SiClCH2CHCH2* decomposition to CH2CHCH2* + SiCl* on an Si-terminated IrSi(011) slab with axes labelled so that b < a < c was studied in rev-vdW-DF2 (remark: not checked against measurements), where its reaction energy with each species adsorbed separately equals 0.22 eV.
Within optB88-vdW//r2SCAN+rVV10, the reaction O-[C3H9Si]* + Ta(NMe2)5 → O-Ta(NMe2)4* + [C3H9Si]NMe2 (Ta(NMe2)5 = pentakis(dimethylamido)tantalum) at a full inhibitor layer of (dimethylamino)trimethylsilane (bound by SiMe3(NMe2) + H* → SiC3H9* + C2H7N; 2.8 per nm²), less one molecule per cell, on OH-terminated amorphous SiO2 (4.1 OH nm⁻²) (slab cell with a surface area of 1.45 nm²) (remark: not checked against measurements; one patch of a glass that a learned potential made; the slab has a lower form) is found to have a reaction energy to the adsorbed products, relative to the separated reactants of -0.80 eV and a reaction energy including product desorption, relative to the separated reactants of -0.05 eV.
The reaction Hf-O + H2 → Hf-H + H-O of one molecule with one Hf-O bond in amorphous HfSiO4 (mean over 3 typical bonds) was studied in r2SCAN on r2SCAN+rVV10 geometries (remark: the same calculation in r2SCAN+rVV10 missed its lab check on reaction energies; a learned potential made the glass; the search is unsure in glasses with a metal; at some sites the attacked bond doesn't fully break), where its reaction energy ΔE referenced to the isolated molecule and the bare glass, negative if favorable equals 1.47 eV.
The reaction BuSH → SBu* + H* (by S-H scission; BuSH = butanethiol) on bare C54-phase TiSi2(001) (slab cell with a surface area of 1.57 nm²) was studied in RPBE//r2SCAN+rVV10 (remark: not checked against measurements; the slab has a lower form), where its reaction energy to the adsorbed products, relative to the separated reactants equals -0.88 eV.
the reaction cyclo[C(CH2CH)CH(O)CHCHCHCH]* + O* → cyclo[C(CHCH)CH(O)CHCHCHCH]* + OH* on Ru(10-11) was studied in RPBE//rev-vdW-DF2 (remark: not checked against measurements), where its reaction energy with each species adsorbed separately equals 0.16 eV.
The etch step *MoF2 + *F → MoF3(g) (the Mo is an adatom, and takes F from the terrace) on Mo(110) with 3.6 F per nm² on its terrace (1.12 nm² cell) was studied in rev-vdW-DF2//r2SCAN+rVV10 (remark: not checked against measurements; a structure isn't fully relaxed; its electronic state is in doubt), where its energy of reaction to the adsorbed products, desorption energy not included equals 0.74 eV.
CH3NH* dissociation into CH3* and NH* on Rh(111) was studied in RPBE//rev-vdW-DF2 (remark: not checked against measurements), where its reaction energy with each species adsorbed separately equals -0.01 eV.
The reaction MoCl5 → MoCl4* + Cl* at a full inhibitor layer of ethanol (bound by EtOH + OH* → C2H5O* + H2O; 5.9 per nm²), less one molecule per cell, on OH-terminated amorphous HfO2 (6.7 OH nm⁻²) (slab cell with a surface area of 1.19 nm²) was studied in r2SCAN+rVV10 (remark: not checked against measurements; in the adsorbed product the ligand only bridges to the surface; one patch of a glass that a learned potential made; other bonds change too), where its reaction energy to the adsorbed products, relative to the separated reactants equals -0.67 eV.
The reaction HfCp(NMe2)3 → C11H22HfN3* + H* (by C-H scission; HfCp(NMe2)3 = (cyclopentadienyl)tris(dimethylamido)hafnium) at a full inhibitor layer of pyridine (bound by pyridine → C5H4N* + ½ H2; 4.7 per nm²) on bare tungsten(110) (slab cell with a surface area of 1.48 nm²) was studied in optB88-vdW//r2SCAN+rVV10 (remark: not checked against measurements; a product has no bond to the surface, and might desorb), where its reaction energy to the adsorbed products, relative to the separated reactants equals 0.79 eV.
The reaction H* + H* → H2(g) (recombinative desorption) at neighbouring atoms of two dimers in one row (Si-H and Ge-H) on otherwise bare Si0.5Ge0.5(001)-2×1 surface, biaxially strained by −2.0% to match the in-plane lattice of Si (lateral cell area of 2.36 nm²) was studied in HSE06-D3(BJ)//r2SCAN+rVV10 (remark: not checked against measurements; its electronic state is in doubt; one random arrangement of the alloy), where its reaction energy to the separated products equals 1.28 eV and its E_rxn, adsorbed final state, no desorption equals 1.51 eV.
Within rev-vdW-DF2//r2SCAN+rVV10, the reaction O-H* + Hf(NMe2)4 → O-Hf(NMe2)3* + HNMe2 (Hf(NMe2)4 = tetrakis(dimethylamido)hafnium) at a full inhibitor layer of acetic acid (bound by AcOH + OH* → C2H3O2* + H2O; 3.4 per nm²) on a-WO3 surface (4.1 OH nm⁻²) representing the native oxide of tungsten (slab cell with a surface area of 1.46 nm²) (remark: not checked against measurements; may be too low, as electrons probably enter the slab's coarsely sampled conduction band; one patch of a glass that a learned potential made) is found to have a reaction energy to the adsorbed products, relative to the separated reactants of -1.64 eV and a reaction energy including product desorption, relative to the separated reactants of -1.49 eV.
Within HSE06-D3(BJ)//r2SCAN+rVV10, the reaction C11H19O2* + H2 → Hthd + H* at a full inhibitor layer of 2,2,6,6-tetramethyl-3,5-heptanedione (enol) (bound by Hthd + NH2* → C11H19O2* + NH3; 1.7 per nm²) on amorphous Si3N4 with surface densities of 4.3 NH2 and 4.3 NH per nm² (slab cell with a surface area of 1.16 nm²) (remark: r2SCAN+rVV10 missed its lab check on layers' densities and losses; its edge-sharing tetrahedra may be unusually reactive; one patch of a glass that a learned potential made; the slab has a lower form) is found to have a reaction energy to the adsorbed products, relative to the separated reactants of 0.26 eV, a reaction energy including product desorption, relative to the separated reactants of 1.09 eV and a gaseous product desorption energy of 0.83 eV.
The reaction [C4H9O3P]H* + HfCl4 → [C4H9O3P]HfCl3* + HCl at a full inhibitor layer of butylphosphonic acid (bound by BuPO3H2 + H* → PC4H10O3* + H2; 5.1 per nm²) on Si(100)-(2×1), with one H on each dimer atom (1.18 nm² cell) was studied in HSE06-D3(BJ)//r2SCAN+rVV10 (remark: not checked against measurements; a chelated product may be lower), where its reaction energy including product desorption, relative to the separated reactants equals 1.99 eV.
Within r2SCAN+rVV10//rev-vdW-DF2, the reaction Al(CH3)Br2* → AlBr2* + CH3* on Al-terminated γ-TiAl(110) (remark: this method puts whole depositions too far uphill; the slab's lower magnetic state isn't used) is found to have a reaction energy with each species adsorbed separately of 0.30 eV.
The reaction O-H* + B2H6 → O-B2H5* + H2 on amorphous Al2O3 with 7.2 OH per nm² (1.11 nm² cell) was studied in ωB97M-V//r2SCAN+rVV10 (remark: not checked against measurements; one patch of a glass that a learned potential made; the slab has a lower form), where its energy of the separated products relative to the separated reactants, with surface annealing equals -0.75 eV.
the surface dissociation step CH2CCHCCH* + * → CHCCHCCH* + H* on Al/Ir-terminated IrAl(110) was studied in optB88-vdW//rev-vdW-DF2 (remark: not checked against measurements), where its reaction energy with each species adsorbed separately equals 0.01 eV.
Mo(NH2)(CO)_ads → Mo(NH2)_ads + CO_ads on Mo2N(001) (β phase, Mo/N surface termination) was studied in optB88-vdW//rev-vdW-DF2 (remark: this method puts whole depositions too far uphill), where its reaction energy with each species adsorbed separately equals 0.45 eV.
the reaction Al(N(CH3)2)I* → Al(N(CH3)2)* + I* on Al-terminated Al3Ta(110) was studied in rev-vdW-DF2 (remark: this method puts whole depositions too far uphill), where its reaction energy with each species adsorbed separately equals 0.65 eV.
the reaction Al(CH3CH(CH2)CH3)2(acac)* → Al(CH3CH(CH2)CH3)2* + acac* on Al-terminated RuAl(100) (acac: acetylacetonate) was studied in r2SCAN+rVV10//rev-vdW-DF2 (remark: this method puts whole depositions too far uphill), where its reaction energy with each species adsorbed separately equals 1.82 eV.
The reaction Ru(tmm)(CO)3 → Ru(tmm)(CO)2* + CO* (Ru(tmm)(CO)3 = tricarbonyl(trimethylenemethane)ruthenium) at a full inhibitor layer of 1,3-dimethylimidazol-2-ylidene (bound by IMe → C5H7N2* + ½ H2; 3.4 per nm²) on bare copper(111) (slab cell with a surface area of 1.48 nm²) was studied in optB88-vdW//r2SCAN+rVV10 (remark: not checked against measurements), where its reaction energy to the adsorbed products, relative to the separated reactants equals -0.22 eV.
Within rev-vdW-DF2//r2SCAN+rVV10, the reaction MoCl5 → MoCl4* + Cl* on hydroxylated m-ZrO2(-111) slab carrying 4.5 bridging OH per nm² (slab cell with a surface area of 1.33 nm²) (remark: not checked against measurements; other bonds change too) is found to have a reaction energy to the adsorbed products, relative to the separated reactants of -3.09 eV.
PtO(acac)* → Pt(acac)* + O* on the Pt(111) surface (acac: acetylacetonate) was studied in RPBE//rev-vdW-DF2 (remark: this method puts whole depositions too far uphill), where its reaction energy with each species adsorbed separately equals -0.71 eV.
c-[CCCHCHCHCH]* + O* → c-[CCCCHCHCH]* + OH* on Ir(111) was studied in optB88-vdW//rev-vdW-DF2 (remark: not checked against measurements), where its reaction energy with each species adsorbed separately equals 0.93 eV.
The reaction O-H* + Ru(C6H6)(chd) → O-Ru(C6H6)(chd·H)* (Ru(C6H6)(chd) = (benzene)(1,3-cyclohexadiene)ruthenium) on OH-terminated amorphous TiO2 (4.1 OH nm⁻²) (slab cell with a surface area of 1.46 nm²) was studied in HSE06-D3(BJ)//r2SCAN+rVV10 (remark: not checked against measurements; one patch of a glass that a learned potential made), where its reaction energy to the adsorbed products, relative to the separated reactants equals -1.54 eV.